Calculated properties

Formula	Space group	Functional	Result
Hg2TeS	R3m	r²SCAN+rVV10	electronic density of states N(EF) with SO coupling 0.04 per eV per atom
tetragonal LaIrPdSn2	P4/nmm	DFT (r2SCAN)	Pd 4d orbital occupancy per atom 9.3; occupied Pd 4d band center relative to the Fermi level -3.54 eV; Sn 5s orbital occupancy per atom 1.3; occupied Sn 5s band center relative to the Fermi level -7.94 eV; Sn 5p orbital occupancy per atom 2.7; occupied Sn 5p band center relative to the Fermi level -3.28 eV
tetragonal CrRh5Ir2	I4/mmm	DFT (r2SCAN)	Cr 3d orbital occupancy per atom 4.9; occupied Cr 3d band center relative to the Fermi level -2.22 eV; Rh 4d orbital occupancy per atom 8.2; occupied Rh 4d band center relative to the Fermi level -3.18 eV; Ir 5d orbital occupancy per atom 7.8; occupied Ir 5d band center relative to the Fermi level -3.72 eV
tetragonal Nb2MoGa2	P4/mbm	DFT (r2SCAN)	Ga 4p orbital occupancy per atom 2.3; occupied Ga 4p band center relative to the Fermi level -3.24 eV
RbHgSiTe3	C2/m	r²SCAN+rVV10	occupied Te 5s band centre relative to the VBM -10.73 eV; Te 5p orbital occupancy per atom 4.6; occupied Te 5p band centre relative to the VBM -2.10 eV
KIO2Cl2	Cmcm	r²SCAN+rVV10	Vzz(K) 3.24 ×10²¹ V/m²; asymmetry parameter η of the K EFG tensor 0.51; size of the K NMR quadrupolar coupling CQ 4.72 MHz; highest zero-field quadrupole resonance frequency of the K nuclei 2.46 MHz; Vzz(I) -53.7 ×10²¹ V/m²; asymmetry parameter η of the I EFG tensor 0.45
monoclinic Tl2TcBr4Cl2	C2/m	r²SCAN+rVV10	Néel transition temperature 23 K; TMF 37 K; paramagnetic Curie temperature θp -81 K; magnon bandwidth 10 meV; largest spin-wave velocity 7.4 km s⁻¹; min. magnon speed 1.8 km s⁻¹
cubic Cs2RbGdF6	Fm-3m	hybrid DFT (HSE06)	calculated minimum direct band gap 7.83 eV